First-principles data

Calculations on the aqueous [Mo(C$_2$H$_4$NO$_2$)(H$_2$O)$_4$]²⁺ ion (octahedral, quartet, ligand bound by 1 amine N and 1 carboxyl O; ligand, in any protonation state: glycinate) with ωB97M-V/SMD//B3LYP-D4 with no outer waters yield a Mo–O(carboxyl) Wiberg bond index of 0.52, a Mo–N(amine) Wiberg bond index of 0.44, a Mo–O$_w$ Wiberg bond index (min) of 0.32 and a max. WBI(Mo–OH2) of 0.36.